Computed values

CH₃CCH(ads) → CH₃CC(ads) + H(ads) on RuAl(110) with mixed Al/Ru termination
functional: r2SCAN+rVV10//rev-vdW-DF2
remark: the same calculation in rev-vdW-DF2 missed its lab check; the slab's lower magnetic state isn't used
activation barrier from the adsorbed reactant: 1.13 eV
energy of the transition state relative to the gas-phase reactant: -2.22 eV

β-Si₃N₄(0001) (NH₂: 6.0/nm², NH: 6.0/nm²), reaction N-H* + SiMe2(OMe)2 → N-SiMe2(OMe)* + MeOH (first ligand exchange), in-plane supercell area of 1.50 nm²
functional: HSE06-D3(BJ)//r2SCAN+rVV10 with a CCSD(T) cluster correction
remark: not checked against measurements
adsorption energy before reaction (negative if bound): -0.59 eV
reaction energy (from the separated reactants to the separated products): 0.00 eV
reaction energy (from the separated reactants to the adsorbed products, before desorption): -0.42 eV
desorption energy of the gaseous product: 0.41 eV

W_Hf defect near the amorphous HfO₂/1L WSe₂ interface, a-HfO₂ side, 2.7 Å from interface 1, site with 7 O nearest neighbors
functional: HSE06+D3(BJ)
remark: one site in one model
net spin moment (charge state -1): 1 μB
length of the W atom's shortest bond, to O (charge state -1): 1.931 Å
intrinsic atomic orbital (IAO) charge of the W atom (charge state -1): 1.29 e
largest Hirshfeld spin of one atom, on W (charge state -1): 0.75 μB

Cl loss from SiHCl₃* to give SiHCl₂* and Cl* on the Si-terminated (101̄2) facet of TaSi₂ already carrying 7.9 Br adatoms per nm², in-plane cell area 1.53 nm²
functional: harmonic transition-state theory on optB88-vdW//rev-vdW-DF2
remark: the same calculation in rev-vdW-DF2 missed its lab check on clean surfaces' barriers; the layer has a lower arrangement that the search missed; the surface itself rearranges; the layer rearranges into a higher form than its reference, and a lower one may exist; may include a further rebuilding of the surface; only an estimate, as no saddle converged
log10 of the reaction probability per collision from the gas (300 °C, if the layer doesn't block it): -22.3

monoclinic hafnium(IV) oxide (P2₁/c), Ca–vacancy complex (Ca_Hf–V_O), O site with 3 Hf ligands, mean bond length 2.08 Å, net spin moment 0 μB when the charge is 0 and 1 μB when it is -1, metastable geometry at charge -1
functional: r2SCAN
remark: such energies were too low in their lab check
vertical photoionization energy (electron release from charge -1): 2.31 eV

bulk LiF (Fm-3m), etch reaction LiF(s) + N2H4(g) → LiF(N2H4)(g)
functional: ωB97M-V//r2SCAN+rVV10
remark: only r2SCAN+rVV10 has a lab check's verdict
overall reaction energy per atom removed: 1.92 eV

amorphous ternary oxide containing gallium and zinc in a mole ratio of 1 to 5, O atom (neighbours Zn at 1.89 Å (which has 2 O), Zn at 2.00 Å (4 O), Zn at 2.02 Å (4 O), Zn at 2.04 Å (4 O); 3.28 Å from the defect) at an O vacancy holding one H (charge 0; as H on metal; the missing O was bonded to 4 Zn; nearest metals Zn at 1.9 Å, Zn at 2.0 Å, Zn at 2.1 Å, Zn at 2.4 Å and Zn at 3.6 Å)
functional: r2SCAN
remark: a learned potential made the glass; this form is never the stable one in HSE06
net s spin on the atom (in its PAW sphere): 0.004 electrons
net p spin on the atom (in its PAW sphere): 0.045 electrons

α-cristobalite SiO₂(101) surface with 4.9 single silanol groups per nm², band of the O-H stretch of OH bonded to Si (2 modes per cell) at the reacting site after the step O-MoOCl3* + H → O-MoOCl2* + HCl (earlier: MoOCl4 binds at O-H and loses Cl as HCl), in-plane cell area of 1.6 nm²
functional: r2SCAN+rVV10
remark: such values missed their lab check in r2SCAN+rVV10; the product may have lower forms
harmonic wavenumber (intensity-weighted mean): 3780 cm-1
anharmonic wavenumber (Morse estimate): 3593 cm-1
harmonic wavenumber with D in place of H: 2753 cm-1

barium metatitanate (BaTiO₃) (P4mm), cleavage along the (110) plane, tetragonal perovskite, split-plane cut with one layer's atoms apportioned to the two halves, both faces O-terminated
functional: r2SCAN
remark: in r2SCAN the structure is unstable, or nearly so, even before it's strained; this cut was chosen for its relaxed work, and a flat one may break fewer bonds; on a k-mesh that may miss the band edges
computed band gap (at a rigid opening of 0.15 Å): 2.15 eV
computed band gap (at a rigid opening of 0.3 Å): 1.91 eV
computed band gap (at a rigid opening of 0.45 Å): 1.74 eV
computed band gap (at a rigid opening of 0.55 Å): 1.67 eV
computed band gap (at a rigid opening of 0.6 Å): 1.64 eV
computed band gap (at a rigid opening of 0.8 Å): 1.60 eV

amorphous ternary oxide containing gallium and zinc in a mole ratio of 2 to 1, O atom (bonded to 3 Ga; 3.62 Å from the defect) at an O vacancy with one H 3.4 Å away (charge +1; as H on metal; the missing O was bonded to 2 Ga and 1 Zn; the metals nearest to the vacant site are Ga at 1.7 Å, Ga at 2.0 Å, Zn at 2.1 Å, Ga at 3.3 Å and Zn at 3.4 Å)
functional: r2SCAN
remark: not checked against measurements; a learned potential made the glass; without the cell's charged background, about 0.2 eV higher per unit of positive charge; with the core hole its sign may differ
initial-state O 1s binding-energy shift (relative to its element's mean in the defect-free film): 0.09 eV
initial-state O 1s binding-energy shift (relative to the same atom without the defect): 0.21 eV

cleavage of NbF₅* into NbF₄* + F* on a NbSi₂(101̄2) slab terminated by Si and pre-covered by 6.5 CH₃ per nm², in-plane cell area 1.53 nm²
functional: rev-vdW-DF2
remark: this method missed its lab check on clean surfaces' barriers; the surface itself rearranges; the layer rearranges into a higher form than its reference, and a lower one may exist; may include a further rebuilding of the surface; only an estimate, as no saddle converged
energy of the transition state relative to the gas-phase reactant: 0.61 eV

Ge(100)-(2×1), with one H on each dimer atom, reaction Ge-H* + GaMe3 → Ge-GaMe2* + CH4 (ligand exchange on a hydrogen-ended surface), 1.28 nm² cell
functional: r2SCAN+rVV10
zero-point correction to the activation barrier (from the adsorbed state): -0.02 eV
zero-point correction to the transition-state energy (relative to the separated reactants): 0.03 eV
zero-point correction to the adsorption energy before reaction: 0.04 eV
zero-point correction to the reaction energy (from the separated reactants to the separated products): 0.10 eV

hydroxylated (11̄02) face of α-Al₂O₃ with 4.1 singly coordinated and 4.1 multiply coordinated OH groups per nm², band of the Al-O stretch of OH bonded to Al (one mode per cell) at the reacting site before the step O-H* + SiMe3(NMe2) → O-SiMe3* + HNMe2, in-plane cell area of 1.2 nm²
functional: PBEsol
remark: not checked against measurements; rough, from few k-points
infrared intensity (per cell, summed over both in-plane directions): 170 km/mol

amorphous ternary oxide containing indium and gallium in a mole ratio of 1 to 2, O atom (bonded to 1 In and 2 Ga at 1.85 to 2.14 Å), quenched structure 3, no defects
functional: r2SCAN with semicore states
remark: such values missed their lab check; a learned potential made the glass
quadrupole coupling C_Q of ¹⁷O: 4.31 MHz

antipolar orthorhombic Pbca Hf₀.₅Zr₀.₅O₂ with 1.56% uncompensated O vacancies on the O sites, epitaxially strained to the (111) plane of the polar phase at +2% biaxial strain, in its own lowest-energy orientation, single Hf₁₆Zr₁₆O₆₃ SQS
functional: r2SCAN+rVV10
remark: not checked against measurements
computed band gap (counting any defect levels): 1.79 eV

beta-gallium sesquioxide (C2/m), Al–Zn complex (Al_Ga–Zn_Ga), charge -1, on the Ga site with 6 O at 1.94 to 2.07 Å, atom: O with 1 Ga at 1.81 Å, 1 Al at 1.84 Å and 1 Zn at 2.03 Å, 1.8 Å from the defect
functional: HSE06 ΔSCF on r2SCAN geometries
remark: such values missed their lab check
core-level O 1s binding-energy shift (relative to the same site in the perfect crystal): -0.90 eV
core-level O 1s binding-energy shift (relative to the mean over O's sites in the perfect crystal): -1.13 eV

interstitial O₂ in amorphous Ga-Zn-O (Ga:Zn = 1:1)
functional: DD-PBE0
remark: a learned potential made the glass; not checked against measurements, and a related check on crystals missed
standard deviation over sites beside voids of the transition level (0/-2): 0.15 eV
standard deviation over sites beside voids of the transition level (0/-1): 0.27 eV
standard deviation over sites beside voids of the transition level (-1/-2): 0.30 eV

reaction of adsorbed Mo(NH)I₃ to form adsorbed Mo(HI)NI₂ at the molybdenum/nitrogen-terminated (001) face of beta-phase Mo₂N
functional: optB88-vdW//rev-vdW-DF2
remark: this method puts whole depositions too far uphill; the program warned about an electronic state
reaction energy (each species adsorbed separately): 1.94 eV

amorphous InGaZnO4 of low density (4.75 g/cm³), Ga atom (neighbours O at 1.84, 1.86, 1.91 and 1.94 Å; nearest metal Ga at 2.81 Å; 4.01 Å from the defect) at an O vacancy with two H 3.0 Å away (charge +1; as H2; the missing O was bonded to 1 Ga and 2 Zn; the metals nearest to the vacant site are Ga at 1.8 Å, Zn at 2.6 Å, Zn at 2.8 Å, In at 3.1 Å and Ga at 3.7 Å)
functional: HSE06 on r2SCAN geometries
remark: a learned potential made the glass; the structure isn't a minimum in HSE06; this form is never the stable one in HSE06
net s spin on the atom (in its PAW sphere): 0.002 electrons
net p spin on the atom (in its PAW sphere): -0.001 electrons
net d spin on the atom (in its PAW sphere): 0.002 electrons

hafnium zirconate (HfZrO₄) (Pc), W–vacancy complex (W_Hf–V_O), polar orthorhombic phase, Hf and Zr in alternate (001) planes, charge +3, spin 1/2, on the O site with 2 Hf and 2 Zr at a mean 2.19 Å, about C1 symmetry, nucleus: Hf with 7 O at 1.98 to 2.83 Å, 3.96 Å from the atom with the most spin
functional: r2SCAN on HSE06 geometries
remark: hardly checked against measurements for such a metal; the isotropic part lacks core polarization
isotropic ¹⁷⁷Hf hyperfine coupling a: 3.90 MHz
axial ¹⁷⁷Hf hyperfine coupling b (A∥ = a + 2b): 0.47 MHz

Pca2_1 ZrO₂ (100) slab in vacuum (6 cation layers), P ∥ c, bare 1×2 slab cell, 2 Ga-for-Zr substitution(s) and 1 O vacancy per 51 Å², dopants mid-film
functional: PBEsol on r2SCAN+rVV10 geometries
remark: not checked against measurements; the doped film is only metastable
solution energy (taking up β-Ga2O3 and giving off monoclinic ZrO2): 0.927 eV per Ga
magnitude of the change on doping in the vacuum-level step: 0.62 eV

aqueous HF + H₃O⁺ attack on the Ge-H bond of the SiGe model cluster GeH₂(SiH₃)-H, adduct-free direct pathway, 1 M etchant as a preformed complex, 3 added explicit waters
functional: B3LYP-D4/C-PCM
remark: this method missed its lab check; ωB97M-V's barriers for Ge and SiGe are far above those from measured etch rates
Gibbs energy rise at 25 °C (between the two points that set ωB97M-V's barrier): 132.3 kJ/mol

SiCl3I adsorbed on Si/Ti-terminated Ti5Si3(0001)
functional: rev-vdW-DF2
remark: the program warned about an electronic state
zero-point energy change on adsorption: -0.01 eV
net Bader charge on the adsorbate: -1.21 e
work function change on adsorption (one adsorbate per 1.44 nm²): 0.38 eV
highest harmonic wavenumber of the adsorbate: 481 cm-1

amorphous mixed oxide of indium, gallium and zinc in the atomic proportions 1:4:1, O atom (bonded to 1 In, 1 Ga and 1 Zn at 1.80 to 2.16 Å), quenched structure 6, no defects
functional: LAK on r2SCAN geometries
remark: such values missed their lab check; a learned potential made the glass
quadrupole coupling C_Q of ¹⁷O: 4.13 MHz